compound	symmetry	case	expt.	functional	electron work function [eV]
CoNiSi4(11-20) surface	R-3m	9.4 Å thin film	-	r²SCAN	5.08
ordered Ta0.25Nb0.75N(100) surface	Imm2	4.4 Å thin film	-	PBEsol	4.08
β-Sn3N4(10-10) surface	-	7.6 Å thin film	-	PBEsol+D3(BJ)	5.93
hcp Zn(10-10) surface	-	11.3 Å thin film	Zn (P63/mmc): work function 4.33 eV (polycrystal or average over low-index faces)	PBEsol	4.35